compound & case & method & remark & oxygen-17 quadrupolar coupling C_Q [MHz] & EFG tensor asymmetry \\
\hline
a-InGaZnO4 (cooling rate 270 K/ps) & O atom (bonded to 2 In, 1 Ga and 1 Zn at 1.98 to 2.18 Å), non-defective cell, melt-quench realization 3 & r2SCAN meta-GGA & such values missed their lab check; a learned potential made the glass; the sign means little, as η is near 1 & -1.40 & 0.95 \\